formula, system, functional, remark, result
NH2 on a fluorinated rutile SnO2(110) slab with 4.7 terminal and 4.7 bridging F per square nanometre, "intact molecule, surface coverage 0.78 nm^-2", r2SCAN+rVV10, not checked against measurements; depends on the slab's thickness, adsorption energy (negative if bound) -0.93 eV
"OH adsorbed on hydroxylated α-Al2O3(0001), with 15.3 bridging OH per nm²", "coverage 0.73 per nm², intact", HSE06-D3//r2SCAN+rVV10, "not checked against measurements; at best metastable, as a reacted form is lower in r2SCAN+rVV10", adsorption energy (negative if bound) -0.53 eV
"Si2H6 adsorbed on bare Si(100), with buckled dimers (p(2×2))", "coverage 0.85 per nm², intact", ωB97M-V//r2SCAN+rVV10, "the same calculation in r2SCAN+rVV10 missed its lab check; at best metastable, as a reacted form is lower in r2SCAN+rVV10", adsorption energy (negative if bound) -0.75 eV
NH3 molecule adsorbed on the bare (001) facet of W2N in the tetragonal β-Mo2N structure, "intact molecule, surface coverage 0.68 nm^-2", vdW-DF2, "the same calculation in r2SCAN+rVV10 missed its lab check; the surface is metastable, as it has a lower form", adsorption energy (negative if bound) -1.27 eV
"GaEt3 adsorbed on hydroxylated bixbyite In2O3(111), with 3.4 bridging OH per nm²", "intact molecule, surface coverage 0.56 nm^-2", RPBE-D3//r2SCAN+rVV10, "not checked against measurements; at best metastable, as a reacted form is lower in r2SCAN+rVV10", adsorption energy (negative if bound) -1.11 eV
CF2O* on Rh(211), -, r2SCAN+rVV10//rev-vdW-DF2, "the same calculation in rev-vdW-DF2 missed its lab check; some starts fell apart, so it may be short-lived; the slab's lower magnetic state isn't used", "adsorption energy E_ads (negative = bound) -1.16 eV; E_form using H2O, CH4, HF and H2 gases as references 1.84 eV"
SiH4 on an initially clean (10-10) surface of GaN, "intact molecule, surface coverage 1.01 nm^-2", HSE06-D3//r2SCAN+rVV10, "not checked against measurements; at best metastable, as a reacted form is lower in r2SCAN+rVV10", adsorption energy (negative if bound) -0.58 eV
"CH3OH(ads) on Si-terminated TiSi2(111), C54 phase", -, rev-vdW-DF2, this method missed its lab check, "adsorption energy E_ads (negative = bound) -0.48 eV; ΔE_form with CH4, H2O and H2 gases as the energy reference 0.69 eV"
"HfF4 molecule adsorbed on an amorphous Si2N2O surface bearing 1.7 NH2, 3.4 OH and 3.4 NH per square nanometer", "intact molecule, surface coverage 0.85 nm^-2", RPBE-D3//r2SCAN+rVV10, "not checked against measurements; one small patch, and a learned potential made the glass; the surface is metastable, as it has a lower form", adsorption energy (negative if bound) -1.40 eV
IrH(PF3)4 on the Si-terminated IrSi(011) surface (axes b < a < c), -, optB88-vdW//rev-vdW-DF2, the same calculation in rev-vdW-DF2 missed its lab check, "adsorption energy E_ads (negative = bound) -1.18 eV; ΔEf [Ir(s), HF(g), PH3(g), H2(g) reference] -9.32 eV"
"MeSH adsorbed on fluorinated monoclinic HfO2(-111), with 18.3 F per nm²", "intact molecule, surface coverage 0.76 nm^-2", r2SCAN+rVV10 in VASP, "not checked against measurements; the surface is metastable, as it has a lower form; a bond of the surface opens", adsorption energy (negative if bound) -0.95 eV
CF4 on clean CoSi2(111) with a Si-Co-Si trilayer termination, "intact molecule, surface coverage 0.91 nm^-2", vdW-DF2, not checked against measurements, adsorption energy (negative if bound) -0.17 eV